YMgPt4Ga2 (R-3m, #166) by r2SCAN -> 450 nm reflectance 51 %, 550 nm reflectance 64 %, 633 nm reflectance 67 %, 650 nm reflectance 68 %
Hf3GeC (Cmcm) by r2SCAN -> 450 nm reflectance 42 %, 550 nm reflectance 42 %, 633 nm reflectance 43 %, 650 nm reflectance 44 %
Ti3CSe3 (P21/m, #11) by r2SCAN -> 450 nm reflectance 37 %, 550 nm reflectance 37 %, 633 nm reflectance 38 %, 650 nm reflectance 38 %
LaNi2GeP (I4mm, #107) by r2SCAN -> 450 nm reflectance 38 %, 550 nm reflectance 47 %, 633 nm reflectance 49 %, 650 nm reflectance 50 %
Sc4MnGa3 (R-3m, #166) by r2SCAN -> 450 nm reflectance 51 %, 550 nm reflectance 51 %, 633 nm reflectance 49 %, 650 nm reflectance 49 %
ThSi2-type barium digermanide (I41/amd, #141) by r2SCAN -> 450 nm reflectance 38 %, 550 nm reflectance 34 %, 633 nm reflectance 44 %, 650 nm reflectance 47 %
Sc4MgRu3 (P4/mmm) by r2SCAN -> 450 nm reflectance 44 %, 550 nm reflectance 46 %, 633 nm reflectance 50 %, 650 nm reflectance 50 %
CeMgZn2 (Fm-3m, #225) by r2SCAN -> 450 nm reflectance 44 %, 550 nm reflectance 55 %, 633 nm reflectance 63 %, 650 nm reflectance 64 %